H2 adsorbed on Ir(111) precovered with 7.8 Cl per nm², 1.03 nm² cell / rev-vdW-DF2 (remark: the search may have missed a lower arrangement of the layer; a rough estimate, and no saddle) / penetration barrier through the adlayer, relative to the gas-phase molecule: 0.23 eV
amorphous Ga-Zn-O with Ga:Zn = 1:1, Zn atom (bonded to 4 O at 1.96 to 2.12 Å), defect-free, quenched sample 8 / HSE06 on r2SCAN geometries (remark: such values missed their lab check; a learned potential made the glass) / ⁶⁷Zn NMR quadrupolar coupling parameter C_Q: -18.5 MHz
amorphous In-Ga-O with In:Ga = 1:1, Ga atom (bonded to 4 O; 3.79 Å from the defect) at interstitial H (charge +1; as a hydroxyl; nearest metals In at 2.5 Å, In at 2.6 Å, In at 2.7 Å, Ga at 2.8 Å and Ga at 2.8 Å) / r2SCAN (remark: not checked against measurements; a learned potential made the glass; includes a lasting rearrangement of the glass; without the cell's charged background, about 0.2 eV higher per unit of positive charge; with the core hole its sign may differ) / initial-state contribution to the Ga 1s binding energy shift from the average over Ga atoms in the defect-free film: 0.09 eV / initial-state contribution to the Ga 1s binding energy shift, referenced to the same atom with no defect present: -0.01 eV
β-Si3N4(0001) with 6.0 NH2 and 6.0 NH per nm², reaction N-Ta(NH2)2(NMe2)2* + NH3 → N-Ta(NH2)3(NMe2)* + HNMe2 (co-reactant's ligand exchange; following N-H* + Ta(NMe2)5 → N-Ta(NMe2)4* + HNMe2 and then N-Ta(NMe2)4* + NH3 → N-Ta(NH2)(NMe2)3* + HNMe2 and then N-Ta(NH2)(NMe2)3* + NH3 → N-Ta(NH2)2(NMe2)2* + HNMe2; the grafted Ta is bonded to one NH of the surface), 1.50 nm² cell / HSE06-D3(BJ)//r2SCAN+rVV10 (remark: r2SCAN+rVV10 missed its lab check on barriers) / energy barrier relative to the adsorbed reactants: 0.92 eV / energy of the transition state with respect to the infinitely separated reactants: 0.48 eV / reverse barrier height measured from the adsorbed product state: 0.29 eV